Computed values

HfPdAl [F-43m], Ag substituting for Pd, 25% Ag by SCAN (remark: doubtful) → electronic DOS in a window of about ±0.4 eV centered on the Fermi energy 0.938 states/eV per atom
Mo₃Si [Fm-3m], In-for-Si substitution (In_Si), 1 in every 8 substituted by r2SCAN → electronic DOS in a window of about ±0.4 eV centered on the Fermi energy 0.714 states/eV per atom
CsCl-type TiFe, Ag-for-Fe substitution (Ag_Fe), 1 in every 16 substituted by PBEsol → electronic DOS in a window of about ±0.4 eV centered on the Fermi energy 0.546 states/eV per atom
Ta₂Se [P4/nmm], Nb-for-Ta substitution (Nb_Ta) (8-fold site), 1 in every 16 substituted by vdW-DF-C09 → electronic DOS in a window of about ±0.4 eV centered on the Fermi energy 0.541 states/eV per atom
BaCaNb₂O₆ [P4mm] by PBEsol → electronic DOS in a window of about ±0.4 eV centered on the Fermi energy 0.272 states/eV per atom
Y2TeSe [R-3m], neutral Te vacancy, 28-atom cell by WC → electronic DOS in a window of about ±0.4 eV centered on the Fermi energy 0.476 states/eV per atom
tetragonal WSi₂ [I4/mmm], neutral W vacancy (V_W), supercell of 27 atoms by PBEsol → electronic DOS in a window of about ±0.4 eV centered on the Fermi energy 0.166 states/eV per atom
Li4Ga4Si3Ge [P-43m] by PBEsol → electronic DOS in a window of about ±0.4 eV centered on the Fermi energy 0.052 states/eV per atom, polycrystalline shear modulus in the Voigt-Reuss-Hill approximation 44.65 GPa, isotropic Young's modulus in the Voigt–Reuss–Hill (VRH) scheme 108.1 GPa, highest Γ-point phonon frequency of the simulation cell 356.0 cm⁻¹, excess enthalpy over a mechanical mixture of F-43m LiGaSi and F-43m LiGaGe 1.044 meV per atom, ν (Hill average) 0.210
Ta₅Si₃ [Fmmm] by PBE → electronic DOS in a window of about ±0.4 eV centered on the Fermi energy 0.345 states/eV per atom
HfNbAlC [P-3m1], Zr-for-Hf substitution (Zr_Hf), 1 in every 8 substituted by PBEsol → electronic DOS in a window of about ±0.4 eV centered on the Fermi energy 0.347 states/eV per atom
NbN [Amm2], Ta-for-Nb substitution (Ta_Nb), biaxial ε_∥ = -1.2% on (10-10), 25% Ta by PBE → electronic DOS in a window of about ±0.4 eV centered on the Fermi energy 0.115 states/eV per atom
Sn4S3Se3Te2 [Pm] by PBE → electronic DOS in a window of about ±0.4 eV centered on the Fermi energy 0.175 states/eV per atom
NiCo₂S₄ [I4₁/amd] by PBEsol → electronic DOS in a window of about ±0.4 eV centered on the Fermi energy 0.515 states/eV per atom
InSn [Pm-3m] by revPBE+D3(BJ) (remark: doubtful) → electronic DOS in a window of about ±0.4 eV centered on the Fermi energy 0.418 states/eV per atom
Pt₂SSe₂Te [Pm], N-for-Se substitution (N_Se) (site 1 of 2), 1 in every 8 substituted by PBE+D3(BJ) → electronic DOS in a window of about ±0.4 eV centered on the Fermi energy 0.300 states/eV per atom
HfRuP [P31m] by PBEsol → electronic DOS in a window of about ±0.4 eV centered on the Fermi energy 0.495 states/eV per atom
ScSn₃ [P6₃/mmc], Lu-for-Sc substitution (Lu_Sc), with 25% lutetium by PBEsol → electronic DOS in a window of about ±0.4 eV centered on the Fermi energy 0.544 states/eV per atom
TiPt3Si4 [Pm] by r2SCAN+SOC → electronic DOS in a window of about ±0.4 eV centered on the Fermi energy 0.445 states/eV per atom
LiFeAs [P4/nmm], Zn-for-Li substitution (Zn_Li), with 25% zinc by r2SCAN+rVV10 → electronic DOS in a window of about ±0.4 eV centered on the Fermi energy 0.538 states/eV per atom, spin polarization near E_F -16.81 %, total magnetization of the cell 8.906 μ_B, highest spin moment of any atom 2.306 μ_B
Mg₂AgCuSb₂ [R3m], neutral Sb on the Ag site (Sb_Ag), supercell of 24 atoms by PBE+D3 → electronic DOS in a window of about ±0.4 eV centered on the Fermi energy 0.261 states/eV per atom
TiPtSe₃Te, nanosheet by PBEsol (remark: doubtful) → electronic DOS in a window of about ±0.4 eV centered on the Fermi energy 0.241 states/eV per atom
W₂MoReSe₈ [Pmm2], P-for-Se substitution (P_Se) (site 1 of 4), 1 in every 16 substituted by r2SCAN+D3(BJ) (remark: doubtful: the cells may differ in a second way, such as a distortion that only some of them made, so their differences needn't come from the stated change) → electronic DOS in a window of about ±0.4 eV centered on the Fermi energy 0.254 states/eV per atom
Ag₃Cu₃Sn₂ [Pmm2], Cd-for-Ag substitution (Cd_Ag) (site 2 of 2), -0.75% biaxial strain in the (100) plane (indexed on the ordered cell), 1 in 12 by r2SCAN → electronic DOS in a window of about ±0.4 eV centered on the Fermi energy 0.241 states/eV per atom
TaNbC2 [P-6m2], neutral C vacancy (next to 2 Nb and 3 Ta), 48-atom cell by r2SCAN → electronic DOS in a window of about ±0.4 eV centered on the Fermi energy 0.357 states/eV per atom